{"formula": "Al", "sg": "Fm-3m", "case": "cleavage through a sheet of S on Al sites in the (111) plane, 3.63 S per nm² or 1 per 4 primitive cells of the plane, neutral cell, cut between atomic planes 2.30 Å apart", "xc": "RPBE on rescaled r2SCAN geometries", "remark": "not checked against measurements", "relaxed work of separation (both faces together) [J/m²]": 0.714}
{"formula": "cubic copper", "sg": "Fm-3m", "case": "decohesion at a (111) layer of phosphorus atoms substituting for copper, 4.52 P atoms/nm² (1 per 4 primitive surface cells), charge-neutral supercell, cleaved between atomic layers 2.06 Å apart", "xc": "PBEsol on rescaled r2SCAN geometries", "remark": "not checked against measurements", "relaxed work of separation (both faces together) [J/m²]": 2.68}